Simulation summary

| crystal | space group | functional | V_MLIP (MLIP-relaxed geometry, not DFT-relaxed) [Å3/atom] | MLFF formation energy E_form of the MLFF-optimised structure without DFT re-optimisation [eV per atom] | ML-potential decomposition energy (negative if stable, structure relaxed by the potential and not by DFT) [meV per atom] |
|---|---|---|---|---|---|
| CuTiVBr6 | P42/m | a learned potential, on a structure that the potential relaxed and DFT didn't | 28.33 | -1.058 | 62 |
| monoclinic RbLi₅O₃ | C2/m | a learned potential, on a structure that the potential relaxed and DFT didn't | 11.32 | -1.809 | 120 |
| SrGeN2 | R-3m | a learned potential, on a structure that the potential relaxed and DFT didn't | 12.38 | -0.209 | 510 |
| rhombohedral Na₂OsTaO₆ | R3̄ | a learned potential, on a structure that the potential relaxed and DFT didn't | 11.36 | -2.109 | 23 |
| orthorhombic Na₂LiBiF₆ | Pmn2₁ | a learned potential, on a structure that the potential relaxed and DFT didn't | 12.96 | -2.741 | 58 |
| Gd2OsO7 | P-1 | a learned potential, on a structure that the potential relaxed and DFT didn't | 14.21 | -2.265 | 109 |
| orthorhombic RbLi₄GaO₄ | C222₁ | a learned potential, on a structure that the potential relaxed and DFT didn't | 11.58 | -2.078 | 52 |
| rhombohedral VO₃H₃ | R3c | a learned potential, on a structure that the potential relaxed and DFT didn't | 7.69 | -1.604 | 48 |